[DFT-PBE] B5N2P3 (Imm2), (010) surface, 7.4 Å film: mean distance to the nearest neighbour = 1.692 Å, distance between the film's outermost nuclei = 6.254 Å, shortest distance between two atoms = 1.516 Å